Computed values

When substitutional Bi on the Al site in alpha-Al2O3 (charge -2, atom: Bi with 6 O at 2.15 to 2.77 Å, part of the defect) is calculated with r2SCAN ΔSCF (remark: such values missed their lab check, which had only other elements; the frozen core may make Bi's shifts too large), the Bi 4f BE shift referenced to the bismuth-on-aluminum defect with charge +2 is -5.43 eV, the initial-state contribution to the Bi 4f core-level shift relative to substitutional Bi on the Al site in charge state +2 is -5.42 eV and the Bi 4f XPS shift due to final-state effects (referenced to bismuth substituting for aluminum in the +2 charge state) is -0.01 eV. We ran r2SCAN ΔSCF on Bi on Si's site next to interstitial C in diamond cubic Si (space group Fd-3m) (charge +1, atom: Bi with 4 Si at 2.64 to 2.76 Å, part of the defect) (remark: such values missed their lab check, which had only other elements; one k-point can split like atoms by about 0.3 eV; the frozen core may make Bi's shifts too large) and found that its Bi 4f BE shift referenced to the bismuth-on-silicon defect with charge +1 is -0.08 eV, its initial-state contribution to the Bi 4f core-level shift relative to substitutional Bi on the Si site in charge state +1 is -0.03 eV and its Bi 4f XPS shift due to final-state effects (referenced to bismuth substituting for silicon in the +1 charge state) is -0.05 eV.